Computed values

Crystal & Space group & Theory & Result \\
\hline
NdMgNi4H7 & F-43m & r2SCAN & occupation n_5d per Nd atom 2.3; mean energy of the filled neodymium 5d states measured from the Fermi level -3.85 eV; occupation n_3d per Ni atom 8.9; mean energy of the filled nickel 3d states measured from the Fermi level -2.18 eV; occupation n_1s per H atom 1.3; mean energy of the filled hydrogen 1s states measured from the Fermi level -7.04 eV \\
C$_2$H$_{16}$B$_9$N & P2$_1$, monoclinic & r2SCAN+rVV10 & occupation n_2p per N atom 3.6; barycentre of the filled part of the N 2p band referenced to the valence band edge E$_v$ -6.08 eV \\
MgRh$_4$ZnAl$_2$ & P4/mmm, tetragonal & r2SCAN & occupation n_4d per Rh atom 8.6; mean energy of the filled rhodium 4d states measured from the Fermi level -2.39 eV; occupation n_3d per Zn atom 9.9; mean energy of the filled zinc 3d states measured from the Fermi level -6.96 eV; occupation n_3p per Al atom 2.3; mean energy of the filled aluminum 3p states measured from the Fermi level -3.58 eV \\
ScTiV$_2$O$_6$ & R3, rhombohedral & r2SCAN+U & occupation n_2p per O atom 5.0; barycentre of the filled part of the O 2p band referenced to the valence band edge E$_v$ -4.99 eV \\
SrTiTeO6 & P-31c & r2SCAN & occupation n_3d per Ti atom 1.9; barycentre of the filled part of the Ti 3d band referenced to the valence band edge E$_v$ -2.57 eV; occupation n_5s per Te atom 0.7; barycentre of the filled part of the Te 5s band referenced to the valence band edge E$_v$ -8.51 eV; occupation n_5p per Te atom 1.2; barycentre of the filled part of the Te 5p band referenced to the valence band edge E$_v$ -4.76 eV \\
ZnSbF7 & Imma & r2SCAN & occupation n_2p per F atom 5.6; barycentre of the filled part of the F 2p band referenced to the valence band edge E$_v$ -2.99 eV \\
Ce2InBr8 & C2/m & r2SCAN+U & occupation n_4p per Br atom 5.3; barycentre of the filled part of the Br 4p band referenced to the valence band edge E$_v$ -3.24 eV \\
RbRuAsO$_6$ & P312, trigonal & r2SCAN & occupation n_4p per Rb atom 6.0; barycentre of the filled part of the Rb 4p band referenced to the valence band edge E$_v$ -8.97 eV; occupation n_4d per Ru atom 5.5; barycentre of the filled part of the Ru 4d band referenced to the valence band edge E$_v$ -4.67 eV; occupation n_4s per As atom 0.7; barycentre of the filled part of the As 4s band referenced to the valence band edge E$_v$ -9.57 eV \\
Y$_4$AgInO & Cmcm, orthorhombic & r2SCAN & occupation n_4d per Y atom 1.9; mean energy of the filled yttrium 4d states measured from the Fermi level -1.90 eV; occupation n_4d per Ag atom 9.7; mean energy of the filled silver 4d states measured from the Fermi level -5.19 eV; occupation n_5s per In atom 1.2; mean energy of the filled indium 5s states measured from the Fermi level -5.82 eV \\
Y$_6$BiSb$_5$ & C2/m, monoclinic & r2SCAN+rVV10 & occupation n_4d per Y atom 2.0; occupation n_6s per Bi atom 1.6; mean energy of the filled bismuth 6s states measured from the Fermi level -10.81 eV; occupation n_6p per Bi atom 3.9; mean energy of the filled bismuth 6p states measured from the Fermi level -2.13 eV; occupation n_5s per Sb atom 1.5 \\
Pu$_2$ClF$_6$ & Immm, orthorhombic & r2SCAN+U & occupation n_2p per F atom 5.5; mean energy of the filled fluorine 2p states measured from the Fermi level -5.06 eV \\
Sc3Rh2Ga3Ge & P-62m & r2SCAN & occupation n_4p per Ga atom 2.2; mean energy of the filled gallium 4p states measured from the Fermi level -3.19 eV; occupation n_4s per Ge atom 1.3; mean energy of the filled germanium 4s states measured from the Fermi level -8.92 eV; occupation n_4p per Ge atom 2.9; mean energy of the filled germanium 4p states measured from the Fermi level -3.86 eV \\